Computed values

| crystal | symmetry | case | functional | remark | result |
|---|---|---|---|---|---|
| polar orthorhombic HfO₂ | No. 29 | lanthanum substituting for hafnium next to tantalum substituting for hafnium (La(Hf)–Ta(Hf)), charge -1, spin 1/2, about C1 symmetry, nucleus: O with 1 Ta at 1.94 Å, 1 Hf at 2.05 Å and 1 La at 2.41 Å, 1.94 Å from the atom with the most spin | HSE06 | the electron may be partly the host's own | a_iso(¹⁷O) 2.97 MHz; axial component of the ¹⁷O hyperfine tensor, (A∥ − A_iso)/2 -3.27 MHz; oxygen-17 quadrupole coupling constant (QCC) -1.56 MHz; asymmetry of the EFG tensor 0.31; site spin magnetisation (Voronoi-cell integration) 0.037 electrons; local p-channel spin population (PAW-sphere projection) 0.001 electrons |
| monoclinic ZrO₂ | No. 14 | nitrogen substituting for oxygen next to titanium substituting for zirconium (N(O)–Ti(Zr)), charge 0, spin 1/2, on the O site with 3 Zr at a mean 2.09 Å, about C1 symmetry, nucleus: O with 1 Ti at 1.86 Å and 2 Zr at 2.15 to 2.22 Å, 2.66 Å from the atom with the most spin | DD-PBE0 on HSE06 geometries | this charge is never the stable one | a_iso(¹⁷O) -12.4 MHz; axial component of the ¹⁷O hyperfine tensor, (A∥ − A_iso)/2 -9.62 MHz; oxygen-17 quadrupole coupling constant (QCC) -1.37 MHz; site spin magnetisation (Voronoi-cell integration) 0.059 electrons |
| sapphire (Al₂O₃) | - | lanthanum substituting for aluminum next to a vacant oxygen site (La(Al)–Va(O)), charge +1, spin 1/2, about C1 symmetry, nucleus: O with 4 Al at 1.85 to 1.98 Å, 1.95 Å from the atom with the most spin | HSE06 | - | a_iso(¹⁷O) -52.1 MHz; axial component of the ¹⁷O hyperfine tensor, (A∥ − A_iso)/2 -7.40 MHz; oxygen-17 quadrupole coupling constant (QCC) 2.60 MHz; asymmetry of the EFG tensor 0.35; site spin magnetisation (Voronoi-cell integration) 0.052 electrons; s-orbital spin population in the atom's PAW sphere 0.006 electrons |